First-principles data

Calculations on WMoSe4 (Cm) (at 6 GPa) with GFN1-xTB (tight binding) yield a lowest optical phonon at the zone centre (negative if imaginary) of 90.76 cm⁻¹. Calculations on W3MoS5Se3 (P3m1) with HSE06+D3(BJ) yield a lowest optical phonon at the zone centre (negative if imaginary) of 22.68 cm⁻¹. Calculations on MgHgSeTe (R3m) with PET-OMAD-S (machine-learned potential) yield a lowest optical phonon at the zone centre (negative if imaginary) of 20.78 cm⁻¹. With vdW-DF3-opt2, we obtain for calcium trisulfide (CaS3) (Aea2) a lowest optical phonon at the zone centre (negative if imaginary) of -49.55 cm⁻¹. With r²SCAN, we obtain for the strontium gold antimonide SrAuSb (P-6m2) (uniaxial strain ∥ [11-20]: -0.8%) a lowest optical phonon at the zone centre (negative if imaginary) of 35.38 cm⁻¹. With PBEsol, we obtain for the V-Ir-Co compound VIrCo (P6_3/mmc) (biaxially strained by -0.75% in the (0001) plane) a lowest optical phonon at the zone centre (negative if imaginary) of 126.2 cm⁻¹. Calculations on MgCd3SeTe3 (P3m1) (uniaxial strain ∥ [11-20]: +1.5%) with PET-MAD-S 1.6 (machine-learned potential) yield a lowest optical phonon at the zone centre (negative if imaginary) of 22.27 cm⁻¹. Calculations on α-divanadium pentoxide with PET-MAD-S 1.6+D3(BJ) (machine-learned potential) yield a lowest optical phonon at the zone centre (negative if imaginary) of 63.75 cm⁻¹. With PBEsol, we obtain for Pb4SeTe3 (Cmmm) a lowest optical phonon at the zone centre (negative if imaginary) of 15.41 cm⁻¹, a mean lattice thermal conductivity at 300 K of 1.334 W/(m K) and a mean lattice thermal conductivity at 300 K with a single isotope of each element of 1.337 W/(m K). Experimentally, PbTe0.75Se0.25 (alloy, Fm-3m) has a thermal conductivity of 1.25 W/(m K) (300 K, lattice part). Calculations on the molybdenum tungsten nitride Mo3WN4 (P-6m2) with r²SCAN yield a lowest optical phonon at the zone centre (negative if imaginary) of 117.1 cm⁻¹. Calculations on InB5P3Sb3 (P3m1) with HSE06 yield a lowest optical phonon at the zone centre (negative if imaginary) of 24.99 cm⁻¹. With HSEsol, we obtain for BaCa4Cd (P4/mmm) (-3% biaxial strain in the (001) plane) a lowest optical phonon at the zone centre (negative if imaginary) of 34.04 cm⁻¹.